First-principles data

According to PBE0-D3(BJ), the gas-phase reaction SiH3(StBu) → SiH3(SH) + Me2C=CH2 has an imaginary frequency of the transition state (absolute value) of 984 cm-1, a breaking C-H bond length in the transition state of 1.200 Å, a breaking S-C bond length in the transition state of 2.922 Å and a transition-state S-H bond length (bond being formed) of 1.986 Å.

At the PBE0-D3(BJ) level, the gas-phase reaction AlH3 + H2S → AlH2(SH) + H2 shows an imaginary frequency of the transition state (absolute value) of 955 cm-1, a breaking S-H bond length in the transition state of 1.572 Å, a breaking Al-H bond length in the transition state of 1.697 Å, a forming H-H bond length in the transition state of 1.194 Å and a transition-state Al-S bond length (bond being formed) of 2.431 Å.

According to PBE0-D3(BJ), the gas-phase reaction SiF2(CH3)2 → SiF2CH2 + CH4 has a magnitude of the imaginary frequency at the transition state of 1029 cm-1, a C-H bond length in the transition state (breaking bond) of 1.781 Å, a Si-C bond length in the transition state (breaking bond) of 2.134 Å and a forming C-H bond distance at the TS of 1.296 Å.

At the PBE0-D3(BJ) level, the gas-phase reaction Ru(allyl)2(cod) + NH3 → Ru(allyl)(NH2)(cod) + propene (cod: 1,5-cyclooctadiene) shows an imaginary frequency of the transition state (absolute value) of 1252 cm-1, a breaking N-H bond length in the transition state of 1.406 Å, a breaking Ru-C bond length in the transition state of 2.529 Å, a transition-state C-H bond length (bond being formed) of 1.315 Å and a transition-state Ru-N bond length (bond being formed) of 2.090 Å.

According to PBE0-D3(BJ), the gas-phase reaction MoO2(acac)2 + H2 → MoO2H(acac) + Hacac (acac: acetylacetonato) has an imaginary frequency of the transition state (absolute value) of 337 cm-1, a H-H distance of the breaking bond at the TS of 0.836 Å, a breaking Mo-O bond length in the transition state of 3.585 Å, a transition-state O-H bond length (bond being formed) of 1.519 Å and a transition-state Mo-H bond length (bond being formed) of 1.945 Å.

At the PBE0-D3(BJ) level, the gas-phase reaction CH3NHCN → CH2NCN + H2 shows a magnitude of the imaginary frequency at the transition state of 1759 cm-1, a C-H bond length in the transition state (breaking bond) of 1.364 Å, a N-H bond length in the transition state (breaking bond) of 1.549 Å and a forming H–H bond length in the transition state of 0.975 Å.

At the ωB97M-V level, the gas-phase reaction WO2(OtBu)2 → WO2(OH)(OtBu) + Me2C=CH2 shows an imaginary frequency of the transition state (absolute value) of 225 cm-1, a breaking C-H bond length in the transition state of 1.142 Å, a breaking O-C bond length in the transition state of 2.886 Å and a transition-state O-H bond length (bond being formed) of 1.783 Å.

According to PBE0-D3(BJ), the gas-phase reaction GeH3(NHMe) → GeH4 + HN=CH2 has an imaginary frequency of the transition state (absolute value) of 1000 cm-1, a breaking C-H bond length in the transition state of 2.017 Å, a breaking Ge-N bond length in the transition state of 1.949 Å and a transition-state Ge-H bond length (bond being formed) of 1.947 Å.